First-principles data

| Crystal | Space group | Functional | Remark | Highest zone-center phonon frequency [cm-1] |
|---|---|---|---|---|
| C6H11F6N2P | P21/c | PET-OMat-S+D3(BJ) (machine-learned potential) | without LO-TO splitting | 3236 |
| CsHfCl3 | P6_3/mmc, #194 | LDA | without LO-TO splitting | 285 |
| RuCo2CuRh2Al6 | Pmm2, #25 | PET-OMat-S (machine-learned potential) | without LO-TO splitting | 418 |
| Ta2Cd | I4/mmm, #139 | AM05 | without LO-TO splitting | 173 |